With PET-OMAD-S (machine-learned potential), we obtain for trigonal MoSeTe in P3m1 (ordered P3m1 structure with 14% unlike-atom pairs) (remark: doubtful: it includes the strain energy of another functional's geometry) an energy relative to the P-6m2 ordering of -3.392 meV atom⁻¹.
With LDA, we obtain for orthorhombic Rh-Cu compound RhCu in Pmmn (remark: doubtful: it includes the strain energy of another functional's geometry) an energy relative to the P-6m2 ordering of -39.41 meV atom⁻¹.
With AM05, we obtain for Ni4SeTe3 in P-3m1 (P-3m1 order with 50% unlike pairs) an energy relative to the P-6m2 ordering of -0.694 meV atom⁻¹.
With PBE+D3(BJ), we obtain for hexagonal MoSSe in P63mc an energy relative to the P-6m2 ordering of -7.202 meV atom⁻¹.